thermal ALD of Ni on Ni(111) from NiCp2, then H2O2, doses: 10 Pa for 2 s then 100 Pa for 10 s, with 5 s purges / a mean-field microkinetic model on rev-vdW-DF2 (worse than guessing on published processes) (remark: this model missed its lab check; may miss an oxide, with no Hubbard U; the model has no sink for the precursor's carbon, so any that stays limits growth; no sign that the precursor is stable; the precursor may go on decomposing, so the real window may end far lower; the film may be impure) / T_max of the ALD window (temperature scan from 50 to 400 °C): 400 °C
thermal ALD of Rh on Rh(100) from Rh(CH2CHCHCH2)Cp, then O2, then H2, doses: 10 Pa for 2 s then 100 Pa for 10 s then 100 Pa for 10 s, with 5 s purges / a mean-field microkinetic model on r2SCAN+rVV10//rev-vdW-DF2 (worse than guessing on published processes) (remark: this model missed its lab check; the precursor already loosens a ligand as it lands; the model has no sink for the precursor's carbon, so any that stays limits growth; no sign that the precursor is stable; saturation is unsure, as dense layers rebuild the surface) / T_max of the ALD window (temperature scan from 50 to 400 °C): 400 °C
Ir-on-Ir(100) thermal ALD (pulse sequence: Ir(acac)3, O2, H2), doses: 10 Pa for 2 s then 100 Pa for 10 s then 100 Pa for 10 s, with 5 s purges, acac: acetylacetonate / a mean-field microkinetic model on r2SCAN+rVV10//rev-vdW-DF2 (worse than guessing on published processes) (remark: this model missed its lab check; the model has no sink for the precursor's carbon, so any that stays limits growth; no sign that the precursor is stable; saturation is unsure, as dense layers rebuild the surface) / T_max of the ALD window (temperature scan from 50 to 400 °C): 400 °C